DFT results

r²SCAN+rVV10 run on orthorhombic ordered In0.875Al0.125As (#18) finished: shear modulus μ = 30 GPa, Young's modulus E = 78 GPa
PBEsol run on orthorhombic V5Re4S (#63) finished: shear modulus μ = 146 GPa, Young's modulus E = 374 GPa
r2SCAN run on tetragonal RbMgBi (#129) finished: shear modulus μ = 13 GPa, Young's modulus E = 31 GPa
PBEsol run on rhombohedral LiZrTiTaC2S2 (#160) finished: shear modulus μ = 96 GPa, Young's modulus E = 234 GPa